Cr2Si2O7 [C2/m] by r²SCAN+U shifted to the HSE06 gap -> refractive index at 589 nm nearly normal to the ab plane 1.85, real part of the refractive index for E ∥ b at 589 nm 1.88, refractive index n at 6° from [100] (λ = 589 nm) 1.96
Zn2AuCu2 [P4/mbm] by r²SCAN -> interband ε2 at 3 eV 12, interband ε2 at 5 eV 5.1
calcium magnesium silicide [P4/nmm] by r²SCAN -> Mg–Si nearest-neighbor distance 2.76 Å, Ca–Si nearest-neighbor distance 3.09 Å
Zr2Tl3LiSe6 [C2/m] by r²SCAN+rVV10 -> lithium electric field gradient (Vzz) -0.017 ×10²¹ V/m², (Vxx − Vyy)/Vzz at the Li site 0.37, Li quadrupolar coupling constant CQ (absolute value) 0.016 MHz, maximum lithium nuclear quadrupole resonance (NQR) frequency 0.008 MHz, zirconium electric field gradient (Vzz) -1.01 ×10²¹ V/m², (Vxx − Vyy)/Vzz at the Zr site 0.23
In2SnS4 [Pnma] by r²SCAN -> cell volume per atom 23.3 Å^3/atom
spinel MgRh2O4 [Fd-3m] by GW (G₀W₀@r²SCAN) -> calculated band gap Eg 2.86 eV
Mn(NH3)2Br2 [C2/m] by r²SCAN+U+rVV10 shifted to the HSE06 gap -> direct optical absorption onset E_onset at 1 μm⁻¹ 5.06 eV, calculated absorption threshold measured from the band-gap energy 0.62 eV, direct optical absorption onset E_onset at 10 μm⁻¹ 5.14 eV, α_direct at λ = 589 nm 0.00 per μm, ideal solar cell efficiency for a 0.5 μm thick absorber with direct absorption only 0.0 %
UNiBaS3 [Cmcm] by r²SCAN -> average Bader charge of Ba 1.45 e, average Bader charge of Ni 0.24 e, average Bader charge of U 1.96 e, average Bader charge of S -1.22 e
PuLa2Cs3Se6 [C2/m] by r²SCAN+rVV10 -> Pu spin moment magnitude (with SOC) 4.67 Bohr magnetons, spin contribution to the total magnetic moment with SOC 4.86 μB per formula unit
Cu2LaAsN [Cmcm] by r²SCAN -> K0 121 GPa
Nb5Pt [Cmmm] by r²SCAN -> average Bader charge of Nb 0.37 e, average Bader charge of Pt -1.85 e
silver chromium diselenide [P6_3/mmc] by r²SCAN shifted to the HSE06 gap -> calculated absorption threshold measured from the band-gap energy 0.62 eV, direct optical absorption onset E_onset at 10 μm⁻¹ 2.08 eV, α_direct at λ = 589 nm 10 per μm, ideal solar cell efficiency for a 0.5 μm thick absorber with direct absorption only 15.4 %
AuCoSc2 [P4/mmm] by r²SCAN -> plasma frequency 4.79 eV, Fermi-surface rms average of vF 5.83 ×10⁵ m/s, ρλ 13.4 ×10⁻¹⁶ Ω m², lowest free-carrier plasma energy 4.52 eV, ωp,max 5.27 eV, ρλ product along the best axis 10.8 ×10⁻¹⁶ Ω m²
Ba4GeI3 [P2/c] by r²SCAN+rVV10 -> Ba 5d PDOS at EF (states/eV/Ba atom) 0.60, Ge 4s PDOS at EF (states/eV/Ge atom) 0.001, Ge 4p PDOS at EF (states/eV/Ge atom) 0.12, I 5p PDOS at EF (states/eV/I atom) 0.027
Y4Pt2In5 [P2/m] by r²SCAN -> DOS at EF with SOC 0.56 per eV per atom
FeCaPN [P4/nmm] by r²SCAN -> P–N nearest-neighbor distance 1.64 Å, Fe–P nearest-neighbor distance 2.24 Å, Ca–N nearest-neighbor distance 2.38 Å
Ca2NiSn8 [P4/mmm] by r²SCAN -> abs. cross section per particle volume (small sphere in water, 400–700 nm) 11 μm²/μm³, abs. cross section per particle volume (small sphere in water, 700–1350 nm) 2.1 μm²/μm³
NbTi3C2 [R-3m] by r²SCAN -> CIELAB lightness L* 76, a* (CIELAB colour) 0.00, CIELAB b* 6, C* (CIELAB color) 6
In2ZnMgSr [I-4m2] by r²SCAN -> interband ε2 at 3 eV 15, interband ε2 at 5 eV 3.8
Ti3PtO [Cmcm] by r²SCAN -> oxygen electric field gradient (Vzz) -1.00 ×10²¹ V/m², (Vxx − Vyy)/Vzz at the O site 0.52, O quadrupolar coupling constant CQ (absolute value) 0.617 MHz, maximum oxygen nuclear quadrupole resonance (NQR) frequency 0.177 MHz
MoLi2OF5 [Cm] by HSE06 -> calculated direct band gap 3.41 eV
Ir5Y2P2 [P4/mmm] by r²SCAN -> ρλ product along the least favorable axis 35.3 ×10⁻¹⁶ Ω m²
GaScO3 [P6_3/mmc] by r²SCAN -> electron occupation of the 3d subshell per scandium atom 1.1, scandium 3d band centre (filled states only, valence band top at zero) -2.48 eV, electron occupation of the 4s subshell per gallium atom 0.5, gallium 4s band centre (filled states only, valence band top at zero) -5.89 eV, electron occupation of the 4p subshell per gallium atom 0.7, gallium 4p band centre (filled states only, valence band top at zero) -3.74 eV
IrRh3Nb12 [Pmmm] by r²SCAN -> smallest niobium–niobium separation d_min 2.57 Å, Nb–Ir nearest-neighbor distance 2.87 Å, Nb–Rh nearest-neighbor distance 2.87 Å